Calculated properties

formula; symmetry; method; remark; energy relative to the P3m1 phase [meV/atom]
2H-silicon carbide; -; PBEsol; -; 2.95
ZnS; P63/mmc; PBEsol; doubtful: it includes the strain energy of another functional's geometry; 290.4
B1 germanium carbide; -; revTPSS; doubtful: it includes the strain energy of another functional's geometry; 736.5
CdHgSe2; P-4m2; PBE+D3; -; -3.09